Calculated properties

Compound; Symmetry; System; Functional; Remark; Result
α-cristobalite SiO2(101) with 4.9 single silanols per nm²; -; gain peak (mostly the antisymmetric N-C stretch of CH3 bonded to N) in the infrared difference spectrum (after less before, reacting groups only, field normal to the surface, 20 cm-1 line width) of the step O-Mo(NMe2)3* → O-MoH(NMe2)2* + MeN=CH2 (earlier: Mo(NMe2)4 binds at O-H and loses NMe2 as HNMe2), 1.6 nm² cell; r2SCAN+rVV10; "such values missed their lab check in r2SCAN+rVV10; the product may have lower forms"; harmonic frequency 1183 cm⁻¹
cubic Sc2O3; Ia-3; Al on Sc's site next to N on O's site, charge +4, C1 symmetry, local vibrational mode: the 3rd highest of 6 found about its light atoms; DFT (r2SCAN); its lab check passed, but had no case like this; harmonic vibrational frequency 836 cm⁻¹
BN; F-43m; vacancy of B next to interstitial H, charge -1, C1 but nearly C3v symmetry, local vibrational mode: the highest of 2, mainly a stretch of N-H; HSE06 at r2SCAN's lattice; -; harmonic vibrational frequency 3054 cm⁻¹
Si(100)-(2×1), with one H on each dimer atom; -; "band of the skeletal bend at C bonded to three C and Hf (mixed with the skeletal bend at CH bonded to two C and Hf; the higher in wavenumber of 2 such; 2 modes per cell) at the reacting site after the step Si-H* + Hf(MeCp)2Me(OMe) → Si-Hf(MeCp)2(OMe)* + CH4, 1.2 nm² cell"; rev-vdW-DF2; the product may have lower forms; intensity-weighted ⟨ν̃_harm⟩ 609 cm⁻¹